[r²SCAN with semicore states] amorphous InZnO_x (In/Zn = 1/5), Zn atom (bonded to 4 O at 1.88 to 2.11 Å), melt-quench model no. 6, without defects (remark: such values missed their lab check; a learned potential made the glass): ⁶⁷Zn NQCC (C_Q) = -25.0 MHz
[HISS] O-Hf3 dangling bond near the amorphous-HfO2/monolayer-WS2 heterointerface, 1.8 Å into the amorphous HfO2 from interface 1, total charge 0, reaction: O-H + H′2 → O-H′ + HH′ (remark: one path at one site in one model; an end point may not be fully relaxed; the path dips below its start; not checked against measurements): reaction energy, ΔE = 0.00 eV
[r2SCAN] amorphous GaZnO_x (Ga/Zn = 2/1), O atom (bonded to 1 Ga and 2 Zn; 3.27 Å from the defect) at interstitial H (charge -1; as H on metal; nearest metals Ga at 1.5 Å, Ga at 3.3 Å, Zn at 3.3 Å, Ga at 3.3 Å and Ga at 3.4 Å) (remark: not checked against measurements; a learned potential made the glass; usually not the lowest form at this charge; includes a lasting rearrangement of the glass; without the cell's charged background, about 0.2 eV higher per unit of positive charge; with the core hole its sign may differ): ΔE_B(O 1s, initial state) with respect to the pristine-film O average = -0.47 eV, O 1s binding energy shift without final-state effects, relative to the same atom in the absence of the defect = -0.04 eV
[r²SCAN on HSE06 geometries] α-GaN, Re_Ga, charge +2, spin 1, about C3v symmetry, nucleus: Re with 4 N at 1.91 to 1.94 Å, part of the defect and with the most spin (remark: transition-metal guests' couplings missed their lab check; the orbital term is left out, and may be large): anisotropic ¹⁸⁷Re hyperfine constant b (A∥ = a + 2b) = 20.3 MHz
[B3LYP-D4/C-PCM] TS1 for Si-N hydrolysis of SiF3-N(CH3)2 (SiCN cluster model) in water, 3 further explicit waters, in pure water, associative path; at this point: Si-O forms: d(Si–N) for the bond to the leaving group = 1.688 Å, modulus of the imaginary frequency ω_i = 61 cm-1, Si···O distance for the bond being formed = 2.627 Å, entering group–reaction centre–leaving group angle = 87 °
[rev-vdW-DF2//r²SCAN+rVV10] hydrogen-terminated Ge(111) surface, reaction Ga(CH3)3(g) + H* → Ga(CH3)2* + CH4(g) (exchange with a surface group; the two bonds swap partners) at a surface Ge atom, surface supercell of 1.25 nm² (remark: not checked against measurements): activation energy from the adsorbed state = 0.89 eV, ΔE‡ measured from the infinitely separated reactants = 0.51 eV, activation energy of the reverse reaction starting from the adsorbed products = 1.76 eV, E_a,overall incl. desorption (largest energy increase from any state to a later one) = 0.89 eV
[DD-PBE0 on HSE06 geometries] HfSiO4 in I41/amd, tetragonal, Ni_Hf, Q = -2, S = 1, pseudo-C2v symmetry: total net spin on hafnium atoms = 0.00 electrons, total net spin on nickel atoms = 1.82 electrons, total net spin on oxygen atoms = 0.17 electrons, total net spin on silicon atoms = 0.01 electrons
[r²SCAN+rVV10] a free-standing (112) film of 8 cation layers cut from tetragonal (P42/nmc) HfO2, indexed on a 3.6 × 3.6 × 5.2 Å cell, with 3 HCl taken up on each face per 36 Å² cell (remark: not checked against measurements; it may have no barrier to the lower form; only metastable): surface energy σ (mean of both faces, relative to the crystal and free HCl at 0 K) = -0.3 J m-2, total energy referenced to the bulk monoclinic (P21/c) crystal and isolated HCl molecules at T = 0 K = 47.7 meV per cation, relative energy (vs. this slab's lowest-energy structure found) = 72 meV per cation
[transition-state theory with Eckart tunneling on PBE0-D3(BJ)//ωB97X-D3(BJ)] protolysis AlH(CH3)2 + (CH3)3CNH2 → AlH((CH3)3CNH)(CH3) + CH4 (gas phase) (remark: the same calculation in ωB97M-V missed its lab check on rates): log10 rate constant (cm3 molecule-1 s-1, 100 °C, high-P limit) = -15.9, log10 rate constant (cm3 molecule-1 s-1, 200 °C, high-P limit) = -15.8, log10 rate constant (cm3 molecule-1 s-1, 300 °C, high-P limit) = -15.7, log10 rate constant (cm3 molecule-1 s-1, 400 °C, high-P limit) = -15.6
[r²SCAN (VASP)] Au in Fm-3m, S on Au's site at the intrinsic stacking fault on (111) (remark: not checked against measurements; a lower structure may be missing): E_seg at the site nearest the fault plane, negative for binding = -0.128 eV
[PBEsol on HSE06 geometries] Si3N4/Al0.25Ga0.75N structure with polar interfaces, N dangling bond (backed by two Si and one Al) (charge -1; 1.1 Å into the amorphous Si3N4 from the interface at the metal face (0001) of Al0.25Ga0.75N; nearest its centre are N at 0.0 Å, Si at 1.7 Å and Si at 1.7 Å) in a stack (remark: atoms' shifts narrowly missed their lab check; one small model of the interface): initial-state ΔBE(N 1s) due to the defect (avg. of 2 atoms, 2.9 Å from defect center) = -0.51 eV, defect-induced N 1s BE shift without final-state effects (one atom 3.0 Å from the defect center, lower signed value of the 2 site types there) = -0.64 eV, defect-induced ΔE_B(N 1s) (initial state, averaged over 2 atoms 3.0 Å from the defect center, higher of 2 distinct values there) = -0.47 eV, defect-induced initial-state Ga 2p CLS of a single atom at 3.0 Å from the centre of the defect = -0.43 eV, defect-induced initial-state Al 2p CLS of a single atom at 3.3 Å from the centre of the defect = -0.41 eV, defect-induced initial-state Si 2p CLS of a single atom at 3.3 Å from the centre of the defect = -0.46 eV
[rev-vdW-DF2] reaction Rh(acac)(cod)* → Rh(acac)* + cod* on Rh(211) precovered with 5.6 Al per nm², 1.78 nm² cell, acac: acetylacetonate, cod: 1,5-cyclooctadiene: rhodium-carbon distance in the activated complex (bond being broken) = 2.57 Å, ν‡ (magnitude of the imaginary frequency, fixed slab) = 50 cm-1, net Bader charge on the adsorbate in the activated complex = -2.04 e, ZPE(TS) − ZPE(reactant state) = -0.03 eV
[r²SCAN+rVV10] amorphous Al3O3N network, reaction Al-O + H2 → Al-H + H-O of one molecule with one Al-O bond, for one typical Al–O bond of length 1.76 Å, Al bound to 2 O and 2 N, departing O bound to 3 Al, Al–O–Al angles of 93° and 137° to this bond (remark: a learned potential made the glass): zero-point vibrational energy correction for the pre-reactive complex with respect to the separated molecule and glass = 0.20 eV
[HSE06 on r²SCAN+rVV10 geometries] NaCl-type ZnO with 16.7% Na and 16.7% Y substitution on the cation sublattice, unstressed, disorder represented by a single Zn32Na8Y8O48 quasirandom cell (remark: the same calculation in r2SCAN+rVV10 missed its lab check): energy relative to the wurtzite-type (B4) structure = 50.2 meV per formula unit
[r2SCAN] ZrAl3 in I4/mmm, tetragonal, D0₂₃ structure, (010)[100] shear, all other stresses relaxed: ΔV/V_0 at shear strain γ = 21% = 4.4 %, ΔV/V_0 at shear strain γ = 24.5% = 5.7 %, ΔV/V_0 at shear strain γ = 28% = 7.1 %, ΔV/V_0 at shear strain γ = 29.8% = 7.8 %, ΔV/V_0 at shear strain γ = 31.5% = 8.4 %
[rev-vdW-DF2] CH3CH2OH adsorbed on Ru(0001) precovered with 1.3 dmpd per nm², 1.59 nm² cell, dmpd: 2,4-dimethylpentadienyl: q_ads (Bader) = -0.04 e, ΔΦ_ads = -0.27 eV, highest-frequency harmonic mode of the adsorbate = 3374 cm-1